Calculated properties

DFT (PBEsol) predicts that perovskite CaTiO3 with 1 Ti replaced by Al and 1 O by F in a supercell of 8 formula units (minimum-energy configuration among those sampled, fully optimized, P1 symmetry, a ≤ b ≤ c in pseudocubic notation, monodomain, clamped-cell response at 0 K) (remark: the same calculation in r2SCAN+rVV10 missed its lab check; seems to include a switch that may be irreversible; the cell is polar, so this may be a frozen ferroelectric's response; r2SCAN+rVV10 overestimates undoped CaTiO3's permittivity) has a permittivity between fields of ±1 MV/cm (along c) of 157, a polarization induced by 1 MV/cm (along c, in the stiffer sense) of 8.27 μC/cm², an energy density stored at 1 MV/cm (along c, in the stiffer sense) of 3.43 J/cm³, a polarization induced by 1 MV/cm (along c, in the softer sense) of 19.35 μC/cm² and an energy density stored at 1 MV/cm (along c, in the softer sense) of 6.55 J/cm³.
DFT (PBEsol) gives SrTiO3 (perovskite, 4 f.u.) with Na-for-Sr substitution (×2) and O vacancy (×1) (lowest-energy configuration found, relaxed at zero stress, space group Cm, pseudocubic axes a ≤ b ≤ c, single domain, clamped, 0 K) (remark: the same calculation in r2SCAN+rVV10 missed its lab check; omits the quantum motion that keeps real SrTiO3 non-polar) a permittivity between fields of ±1 MV/cm (along a) of 44.4, a polarization induced by 1 MV/cm (along a) of 3.85 μC/cm² and an energy density stored at 1 MV/cm (along a) of 1.90 J/cm³.
r²SCAN+rVV10 with PBEsol's Born charges and ε∞ predicts that rutile TiO2 with 1 Ge for Ti in 8 formula units ((110) film at -2% biaxial strain, space group C2/m, the ideal rutile cell's axes a ≤ b, single domain at 0 K and fixed strain) (remark: this method missed its lab check; for one orientation of the dopants; undoped rutile TiO2 comes out much too soft) has a permittivity between fields of ±1 MV/cm (normal to the film) of 75.8, a polarization induced by 1 MV/cm (normal to the film) of 6.62 μC/cm² and an energy density stored at 1 MV/cm (normal to the film) of 3.36 J/cm³.
DFT (PBEsol) gives perovskite SrTiO3 with 1 Sr replaced by La and 1 Ti by Al in a supercell of 4 formula units (lowest arrangement found, (001) film clamped to the lattice of LaNiO3, space group P2, pseudocubic axes a ≤ b, single domain at 0 K and fixed strain) (remark: the same calculation in r2SCAN+rVV10 missed its lab check; for one orientation of the dopants; omits the quantum motion that keeps real SrTiO3 non-polar) a permittivity between fields of ±1 MV/cm (normal to the film) of 79.8, a polarization induced by 1 MV/cm (normal to the film, in the stiffer sense) of 6.87 μC/cm² and an energy density stored at 1 MV/cm (normal to the film, in the stiffer sense) of 3.30 J/cm³.
DFT (PBEsol) predicts that TiO2 (rutile) ((101) layer strained to match IrO2 in plane, space group P21/c, indexed on the ideal rutile cell, single domain, fixed lattice vectors, 0 K) (remark: the same calculation in r2SCAN+rVV10 missed its lab check; undoped rutile TiO2 comes out much too soft) has a permittivity between fields of ±1 MV/cm (normal to the film) of 327, a polarization induced by 1 MV/cm (normal to the film) of 28.86 μC/cm² and an energy density stored at 1 MV/cm (normal to the film) of 10.56 J/cm³.
DFT-LDA gives rutile TiO2 with 2 Al_Ti and 1 V_O per 8-f.u. cell (lowest arrangement found, (101) film strained 50% of the way to the lattice of RuO2, space group P1, the ideal rutile cell's axes, single domain at 0 K and fixed strain) (remark: the same calculation in r2SCAN+rVV10 missed its lab check; undoped rutile TiO2 comes out much too soft) a permittivity between fields of ±1 MV/cm (normal to the film) of 58.2, a polarization induced by 1 MV/cm (normal to the film, in the stiffer sense) of 4.98 μC/cm² and an energy density stored at 1 MV/cm (normal to the film, in the stiffer sense) of 2.45 J/cm³.
DFT (PBEsol) predicts that a perovskite (SrTiO3)_4 cell with Ga occupying 1 and Nb occupying 1 of the Ti positions (minimum-energy configuration among those sampled, fully optimized, P4 symmetry, a ≤ b ≤ c in pseudocubic notation, monodomain, clamped-cell response at 0 K) (remark: the same calculation in r2SCAN+rVV10 missed its lab check; functionals disagree on whether it's polar; the cell is polar, so this may be a frozen ferroelectric's response; omits the quantum motion that keeps real SrTiO3 non-polar) has a permittivity between fields of ±1 MV/cm (along b) of 127, a polarization induced by 1 MV/cm (along b) of 11.12 μC/cm² and an energy density stored at 1 MV/cm (along b) of 4.02 J/cm³.
DFT (PBEsol) predicts that the Ruddlesden-Popper phase Ca3Zr2O7 ((001) film at 0% biaxial strain, space group Cmc21, the ideal Ruddlesden-Popper cell's axes a ≤ b, single domain at 0 K and fixed strain) (remark: not checked against measurements) has a permittivity between fields of ±1 MV/cm (normal to the film) of 23.7, a polarization induced by 1 MV/cm (normal to the film) of 2.01 μC/cm² and an energy density stored at 1 MV/cm (normal to the film) of 1.00 J/cm³.